HSE06 run on Ru2B3 (No. 194), Fe incorporated on the Ru sublattice, 1 in 16 finished: energy of substitution = 2.08 eV
HSE06 run on Nb2PtSi2 (No. 12), Au incorporated on the Pt sublattice, 1 in 6 finished: energy of substitution = 2.03 eV
LDA run on ZnInPS (No. 160), (11-20) facet, 4.0 Å film (remark: doubtful: it includes the strain energy of another functional's geometry) finished: surface energy = 0.53 J m⁻²
r2SCAN run on FeGe2, film, in (100) orientation,, about 9 Å thick finished: mean density of states in a window of roughly ±0.2 eV centred on EF = 0.540 states/eV per atom, spin polarization near the Fermi level = -19.20 %, highest spin moment of any atom = 2.236 μB
PBEsol run on UIrSi3 (No. 107), (100) facet, 8.2 Å film finished: surface energy = 1.63 J m⁻²
MS1 run on Zr2PtPdCu2In2 (P-4m2) finished: mean density of states in a window of roughly ±0.4 eV centred on EF = 0.398 states/eV per atom
r2SCAN run on SrLaCu2As2 (P-3m1), (11-20) surface, 8.3 Å film (remark: doubtful: the average over energy may be far from the value at the Fermi level itself, and can even change the other way) finished: mean density of states in a window of roughly ±0.2 eV centred on EF = 0.306 states/eV per atom
TASK run on Ga2Al3P5 (No. 5), (100) facet, 8.6 Å film finished: E_vac − E_VBM = 5.44 eV
r2SCAN run on NiZrF6 (No. 148) finished: lattice parameter along the a axis = 5.254 angstrom, lattice constant c = 13.99 angstrom
r2SCAN+rVV10 run on In2CuMnS4 (No. 121), Zn incorporated on the In sublattice, 1 in 8 (remark: doubtful: the cells may differ in a second way, such as a distortion that only some of them made, so their differences needn't come from the stated change) finished: energy of substitution = -1.50 eV
r2SCAN run on Cu2InAlO4 (No. 51), Mg incorporated on the Cu sublattice (site 1 of 2), 1 in 8 finished: lattice parameter along the a axis = 11.47 angstrom, unit cell dimension b = 3.061 angstrom, lattice constant c = 5.432 angstrom, average distance from the impurity site to the 2 nearest atoms = 1.919 angstrom, volumetric strain based on volume per atom = 1.069 %
PBEsol run on Sc8TaSbS4 (No. 38) finished: mean density of states in a window of roughly ±0.4 eV centred on EF = 0.752 states/eV per atom, max. Γ phonon freq. (computed cell) = 363.9 1/cm
r2SCAN+SOC run on PtAlO4 (No. 109), neutral antisite Pt on the Al sublattice, 24-atom cell (remark: doubtful: the average over energy may be far from the value at the Fermi level itself, and can even change the other way) finished: mean density of states in a window of roughly ±0.4 eV centred on EF = 0.380 states/eV per atom
r2SCAN run on SrCuP (P-6m2), Ba substituting for Sr, 1 in 8 finished: mean density of states in a window of roughly ±0.4 eV centred on EF = 0.204 states/eV per atom
r2SCAN+D3(BJ) run on TiSn3S5Se3 (P1), neutral Sn vacancy (site 1 of 3), 24-atom cell (remark: doubtful: the average over energy may be far from the value at the Fermi level itself, and can even change the other way) finished: mean density of states in a window of roughly ±0.4 eV centred on EF = 0.257 states/eV per atom
OFR2 run on β1-Cu3Al, Ge incorporated on the Al sublattice, 1 in 8 finished: mean density of states in a window of roughly ±0.4 eV centred on EF = 0.275 states/eV per atom